Si0.5Ge0.5(100)-(2×1), with one H on each dimer atom, etch step (*Ge)(*GeH)(*Si)SiH + HF(g) + HF(g) → (*Ge)(*GeH)(*Si)SiF + HF(g) + H2(g) (HF replacing H, with a second HF as the proton's relay), at a site where one Si atom starts bonded to H at 1.49, Si at 2.36, Ge at 2.40, Ge at 2.45 Å, 1.22 nm² cell
functional: transition-state theory on ωB97M-V//r2SCAN+rVV10
remark: r2SCAN+rVV10 missed its lab check on barriers; one random arrangement of the alloy
log10 of the rate coefficient in s⁻¹ for crossing the activation barrier from the adsorbed state, 25 °C: -10.4
log10 of the rate coefficient in s⁻¹ for crossing the activation barrier from the adsorbed state, 250 °C: -1.1
log10 of the rate coefficient in s⁻¹ for crossing the activation barrier from the adsorbed state, 600 °C: 3.8

Si(001)-2×1, otherwise covered with H, at −1.5% in-plane strain, reaction Cl* + H* → HCl(g) (recombinative desorption) at the two atoms of one dimer (Si-Cl and Si-H), cell cross-section 2.29 nm² parallel to the surface
functional: transition-state theory on r2SCAN+rVV10
remark: this method missed its lab check on barriers; the products lie above the transition state; the saddle may be that of another motion
log10 of k in 1/s for the activated step at a temperature of 400 °C: -6.4
log10 of k in 1/s for the activated step at a temperature of 600 °C: -1.5
log10 of k in 1/s for the activated step at a temperature of 800 °C: 1.6
log10 of k in 1/s for the activated step at a temperature of 1000 °C: 3.7

stepped 4H-SiC(000$\bar{1}$) surface with bilayer steps, H-terminated except at the reaction site, reaction CH3* + H* → CH2* + H2(g) (elimination from an adsorbed fragment; the group's H leaves with the other site's H, and its C atom bonds to that site) at an atom of a step's edge and a top atom bonded to it (Si-CH3 and C-H), cell cross-section 2.62 nm² parallel to the surface
functional: transition-state theory on HSE06-D3(BJ)//r2SCAN+rVV10
remark: not checked against measurements
log10 of k in 1/s for the activated step at a temperature of 1100 °C: -1.7
log10 of k in 1/s for the activated step at a temperature of 1350 °C: 0.9
log10 of k in 1/s for the activated step at a temperature of 1600 °C: 2.8

amorphous SiO$_{2}$ with a surface OH concentration of 4.1 per nm², reaction O-H* + (O)2GaMe* → (O)3Ga* + CH4 (later ligand exchange; following O-H* + GaMe3 → O-GaMe2* + CH4 and then O-H* + O-GaMe2* → (O)2GaMe* + CH4; the grafted Ga is bonded to two O of the surface), cell cross-section 1.45 nm² parallel to the surface
functional: transition-state theory on RPBE//r2SCAN+rVV10
remark: r2SCAN+rVV10 missed its lab check on barriers; may be largely strain; one patch of a glass that a learned potential made
log10 of k in 1/s for the activated step at a temperature of 100 °C: -16.8
log10 of k in 1/s for the activated step at a temperature of 200 °C: -10.7
log10 of k in 1/s for the activated step at a temperature of 300 °C: -6.7
log10 of k in 1/s for the activated step at a temperature of 400 °C: -3.9

Ge(111), with one H on each top Ge atom, etch step (*Ge)3GeH + H2O(g) + NH3(g) → (*Ge)3Ge(OH) + H2(g) + NH3(g) (H2O replacing H, with NH3 as the proton's relay), 1.25 nm² cell
functional: transition-state theory on r2SCAN+rVV10
remark: this method missed its lab check on barriers
log₁₀[k(25 °C)/s⁻¹] for reaction from the adsorbed complex: -10.0
log₁₀[k(250 °C)/s⁻¹] for reaction from the adsorbed complex: -1.3
log₁₀[k(600 °C)/s⁻¹] for reaction from the adsorbed complex: 3.3

hydroxylated α-Al$_{2}$O$_{3}$(0001) surface (15.3 bridging OH nm⁻²), reaction O-H* + O-SiHCl2* → (O)2SiHCl* + HCl (later ligand exchange; following O-H* + SiHCl3 → O-SiHCl2* + HCl; the grafted Si is bonded to one O of the surface), cell cross-section 1.37 nm² parallel to the surface
functional: transition-state theory on rev-vdW-DF2//r2SCAN+rVV10
remark: r2SCAN+rVV10 missed its lab check on barriers; the products lie above the transition state
log10 of k in 1/s for the activated step at a temperature of 100 °C: 6.8
log10 of k in 1/s for the activated step at a temperature of 200 °C: 8.0
log10 of k in 1/s for the activated step at a temperature of 300 °C: 8.7
log10 of k in 1/s for the activated step at a temperature of 400 °C: 9.3

β-Si$_{3}$N$_{4}$ (0001) surface with NH$_{2}$ and NH densities of 6.0 and 6.0 nm⁻², respectively, reaction N-TaCl4* + NH3 → N-TaCl3(NH2)* + HCl (co-reactant's ligand exchange; following N-H* + TaCl5 → N-TaCl4* + HCl; the grafted Ta is bonded to one N of the surface; one surface proton has also moved), cell cross-section 1.50 nm² parallel to the surface
functional: transition-state theory on RPBE//r2SCAN+rVV10
remark: r2SCAN+rVV10 missed its lab check on barriers; the products lie above the transition state; the saddle may be that of another motion
lg(k/s⁻¹), adsorbed state → TS, at 300 °C: 3.3
lg(k/s⁻¹), adsorbed state → TS, at 400 °C: 4.5

H-covered GaN(0001), strained by −1.5% in its plane, reaction H* + H* → H2(g) (recombinative desorption) at two neighbouring top atoms (Ga-H and Ga-H), H on three top atoms in four, 1.02 nm² cell
functional: transition-state theory on RPBE//r2SCAN+rVV10
remark: r2SCAN+rVV10 missed its lab check on barriers
log10 of k in 1/s for the activated step at a temperature of 700 °C: 2.1
log10 of k in 1/s for the activated step at a temperature of 900 °C: 4.3
log10 of k in 1/s for the activated step at a temperature of 1100 °C: 5.8